DFT results

| Formula | Case | Theory | Remark | Thermodynamic transition level ε(+2/+1) relative to the 4H-SiC valence band maximum [eV] | +2/+1 transition level below the CBM of 4H-SiC [eV] | Fermi level above the amorphous SiO$_2$ VBM at which charge states +2 and +1 have equal formation energy [eV] | (+2/+1) charge transition level below the CBM of amorphous SiO$_2$ [eV] |
|---|---|---|---|---|---|---|---|
| Si on C's site near the interface of SiO2 on 4H-SiC(11-20) | 3.7 Å into the 4H-SiC from interface 2, at a site bonded to 4 Si | HSE06 | one site in one model; a metastable level; includes a wider rearrangement of the stack; not converged with the cell's size; its depth differs with its charge; this method missed its lab check | 2.11 | 1.03 | 4.23 | 3.25 |